First-principles data

| Formula | Symmetry | Theory | Remark | Conduction-band effective mass [mₑ] |
|---|---|---|---|---|
| CsRbK4Te2H2 | I4/mmm | revTPSS | - | 0.46 |
| Ac₃LuO₄Se₂ | No. 8 | r²SCAN | - | 0.44 |
| Ca₆STeSe₄ | No. 12 | SOGGA11 | doubtful | 0.37 |
| Sn₄GeSi₃ | No. 8 | SG4 | doubtful: the gap is so narrow that the bands may be inverted | 0.03 |
| Ga2SeTe2 | Imm2 | r²SCAN | doubtful | 0.16 |
| SrSnS₂ | No. 166 | PBEsol | - | 0.26 |
| In₅PAs₃Sb | No. 44 | AK13 | - | 0.05 |
| Cu2Al2SeS3 | Pm | optPBE-vdW | - | 0.60 |
| CaPb₂F₆ | No. 71 | AM05 | - | 0.75 |
| Sr₂ScNbO₆ | No. 225 | optB88-vdW | - | 0.59 |
| Au₃TaSe₄ | No. 215 | LDA | - | 0.15 |
| SrSnSeO₆ | No. 149 | r²SCAN+D3(BJ) | - | 0.49 |
| Cu₂TaNbO₆ | No. 12 | r²SCAN+D3(BJ) | doubtful | 2.71 |
| K₄SnPbSe₂Te₂ | No. 6 | rev-vdW-DF2 | - | 0.35 |
| LiAgS | No. 216 | HSEsol | - | 0.20 |
| Mg₃PCl₃ | No. 6 | r²SCAN+SOC | - | 0.36 |